{"formula": "CuLiSbO4", "sg": "Imma", "xc": "DFT-r2SCAN", "density [g/cm³]": 5.33, "energy above competing phases [meV/atom]": 37, "cohesive energy [eV/atom]": 4.27}
{"formula": "CrCoO4", "sg": "Cmcm", "xc": "DFT-r2SCAN", "density [g/cm³]": 4.17, "energy above competing phases [meV/atom]": 18, "cohesive energy [eV/atom]": 4.91, "observed": "CrCoO4 (phase not stated): density 4 g/cm³ (298 K)"}
{"formula": "BaGeF6", "sg": "R-3m", "xc": "DFT-r2SCAN", "density [g/cm³]": 4.86, "energy above competing phases [meV/atom]": -123, "cohesive energy [eV/atom]": 4.77, "observed": "density 4.56 g/cm³"}
{"formula": "SiHF3", "sg": "Pnma", "xc": "r²SCAN+D4", "density [g/cm³]": 1.94, "energy above competing phases [meV/atom]": -1}